compound & symmetry & theory & result \\
\hline
inverse perovskite NNd3Pb (1 0 0) surface & - & DFT-r2SCAN & surface energy per unit area 0.9 J/m^2 \\
VAgP$_2$Se$_6$ & P1 & DFT-HSE06 & theoretical energy gap 1.5 eV \\
ordered MgSe$_{0.8}$S$_{0.2}$ & Immm & r²SCAN+rVV10 & G 50 GPa; modulus of elasticity in tension 121 GPa \\
Ag$_{16}$Cu$_8$RuO$_{32}$P$_7$ & P1 & DFT-HSE06 & theoretical energy gap 1.4 eV \\